First-principles data

| Compound | Space group | System | Method | Remark | Result | observed |
|---|---|---|---|---|---|---|
| In8TeSSe6 | Cm | - | PBE+D3(BJ) | - | formation energy -0.46 eV/atom | - |
| CaB6 | Pm-3m | (110) surface, 14.6 Å film | DFT (PBEsol) | - | work function 5.14 eV | CaB6 (Pm-3m): work function = 2.86 eV (thermionic emitter) |
| cobalt palladium silicide CoPdSi2 | P21 | (100) facet, 9.3-Å-thick slab | r2SCAN meta-GGA | - | density of states within about 0.2 eV of the Fermi level 0.428 states/eV per atom | - |
| gallium aluminum oxide GaAlO3 | R32 | - | SevenNet-l3i5+D3(BJ) (machine-learned potential) | - | volume 9.2 Å³/atom | - |
| PbSiGe2 | R3m | - | DFT-LDA | doubtful: it includes the strain energy of another functional's geometry | formation energy 0.26 eV/atom | - |
| β-indium(II) selenide | P63/mmc | Cd dopant on an In site (CdIn), 1-in-16 doping, with -4.5% equibiaxial strain parallel to (0001) | DFT-LDA | doubtful | net spin moment of the cell 0.001 μB; largest spin moment on one atom 0.000 μB | - |
| Mo2S3Se | P21/m | - | optB88-vdW | - | formation energy -0.96 eV/atom | - |
| aluminum indium nitride AlIn5N6 | P31m | (10-10) facet, 10.5-Å-thick slab | DFT (PBE) | - | surface energy 1.31 J/m2 | - |
| indium gallium phosphide In2Ga5P7 | Imm2 | - | GFN1-xTB (tight binding) | - | shear modulus (Hill average) 36.27 GPa; Young's modulus (Hill average) 93.06 GPa; Poisson's ratio (Hill average) 0.283; Vickers hardness (empirical estimate) 5.477 GPa | - |
| monoclinic diarsenic tritelluride | - | (100) facet, 7.0-Å-thick slab | HSE06@PBE | - | electron affinity 4.13 eV | - |
| sodium copper antimonide NaCu4Sb2 | R-3m | (11-20) facet, 10.7-Å-thick slab | DFT (PBE) | - | work function 4.16 eV | - |
| ZrSe3 (zirconium triselenide) | P21/m | - | optB88-vdW | - | density of states within about 0.2 eV of the Fermi level 0.085 states/eV per atom | - |
| H2CuSO5 | P-1 | sheet, 2 layers | LDA+U | - | net magnetic moment 0.06 μB/atom | - |
| ZrS2 (zirconium disulphide) | P21/c | (010) facet, 12.7-Å-thick slab | PBE0@PBE | - | theoretical smallest direct gap 2.736 eV | - |
| Si2GeSn | P3m1 | neutral Sn-on-Ge antisite, 36-atom cell | DFT (PBEsol) | - | density of states within about 0.4 eV of the Fermi level 0.085 states/eV per atom | - |
| platinum nickel germanide PtNiGe2 | P21/m | - | PET-MAD-S 1.6 (machine-learned potential) | - | volume 14.9 Å³/atom | - |